Computed values

At the r2SCAN level, YPtGe2 (Immm) shows an elastic stiffness C11 of 202 GPa, an elastic stiffness C12 of 60.2 GPa, an elastic stiffness C13 of 98.2 GPa, an elastic stiffness C22 of 252 GPa, an elastic stiffness C23 of 75.2 GPa and an elastic stiffness C33 of 184 GPa.
At the r2SCAN level, Mo2NiRh (Pmmn) shows an elastic stiffness C44 of 80.4 GPa, an elastic stiffness C55 of 129 GPa and an elastic stiffness C66 of 105 GPa.
According to r2SCAN, LaAg4Al2 (I4/mmm) has an elastic stiffness C11 of 149 GPa, an elastic stiffness C12 of 80.0 GPa, an elastic stiffness C13 of 50.5 GPa, an elastic stiffness C33 of 182 GPa, an elastic stiffness C44 of 30.3 GPa and an elastic stiffness C66 of 19.2 GPa.
At the r2SCAN level, Ru2Sn3 (P-4c2) shows an elastic stiffness C11 of 214 GPa, an elastic stiffness C12 of 134 GPa, an elastic stiffness C13 of 94.2 GPa, an elastic stiffness C33 of 195 GPa, an elastic stiffness C44 of 71.4 GPa and an elastic stiffness C66 of 87.2 GPa.